Computed values

formula; symmetry; functional; formation energy [eV per atom]
NdTb3Zn2; P2_1/m, monoclinic; r2SCAN; -0.3
SrCeV2O8; I-4m2; r²SCAN+U+rVV10; -3.0